Q: What does r2SCAN meta-GGA give for a substitutional silicon impurity at the rhodium site (SiRh) in RhSn2 [I4/mcm, no. 140] (sublattice concentration 1/8)?
A: The DOS within ~0.4 eV of EF is 0.403 states/eV per atom.

Task: estimate the HISS result for Cd substituting for Mg (next to 3 Ca, 1 Mg and 12 Zn) in CaMg3Zn8 [Cm] (1 in 9).
Answer: DOS within ~0.4 eV of EF 0.251 states/eV per atom